According to r²SCAN, Zn5MgS3Se3 in No. 156 has a calculated smallest direct gap of 2.048 eV.